Simulation summary

Formula  Symmetry  System  Method  Remark  Theoretical band gap [eV]  observed
Sn2PdLa8  -  thin film exposing the (001) face, ~13 Å thick, indexed on the ordered crystal's axes, outermost La replaced by Sc  GGA-PBEsol  -  0.00  -
Ir5W4Mg(1 1 0) surface  P4/mmm, tetragonal  7.9 Å thick film  rev-vdW-DF2  -  0.00  -
SnPbSTe(0 1 0) surface  Cm, monoclinic  10.7 Å thick film  HISS  -  0.94  -
MnCo4AgSe8  F-43m, cubic  -  r²SCAN  -  0.00  -
Mo2VNbB4(0 1 0) surface  Amm2, orthorhombic  7.9 Å thick film  HSE  -  0.00  -
ReTl2Cl2Br4(1 1 0) surface  C2/m, monoclinic  11.5 Å thick film  GGA-PBEsol  not the ground state  0.48  -
Al2In2NAs3  Amm2, orthorhombic  -  r²SCAN  -  0.00  -
TiSnS3Se  Pm  sheet, 2 layers  HSE06+D3  -  1.09  -
B2CV6  R-3  -  HSE  -  0.00  -
Mo2WV2(0001) surface  R-3m, rhombohedral  13.3 Å thick film  HSE  -  0.00  -
Sn2In(0 0 1) surface  I4/mmm, tetragonal  14.7 Å thick film  WC  -  0.00  -
AlCr5(1 0 0) surface  Cmmm, orthorhombic  8.2 Å thick film  r²SCAN  doubtful  0.00  -
IrCaO3  -  thin film exposing the (001) face, roughly 10 angstroms thick  HSE  -  0.00  -
K2HOBr(1 0 0) surface  P2_1/m, monoclinic  12.6 Å thick film  PBE0@PBE  -  5.67  -
TaPtSe5  Cmcm  sheet, 2 layers  r²SCAN  -  0.00  -
BaSiTe3  P-1  (100) surface, 22.6 Å film  HSE  -  1.82  -
hexagonal delafossite CuYO2(11-20) surface  -  7.0 Å thick film  HISS  -  3.95  bulk CuYO2 (phase not stated): optical gap = 3.5 eV
Zn2MgSSe2(1 0 0) surface  I-4m2, tetragonal  9.9 Å thick film  HSE  -  3.18  -
Ta2VSi2  P4/mbm, tetragonal  -  GGA-PBEsol  -  0.00  -
WV2B6(10-10) surface  P6/mmm, hexagonal  13.6 Å thick film  GGA-PBEsol  -  0.00  -
Al3Ag(0 1 0) surface  Pmmn, orthorhombic  8.0 Å thick film  DFT-LDA  -  0.00  -
ordered Hf0.6Ti0.4C(0 1 0) surface  Immm, orthorhombic  9.0 Å thick film  GGA-PBEsol  -  0.00  -
Ni2TaMg  P4/mmm, tetragonal  -  HSE  -  0.00  -
ordered Mg0.5Hg0.5Te(1 0 0) surface  Pmn2_1, orthorhombic  4.6 Å thick film  WC  -  2.25  -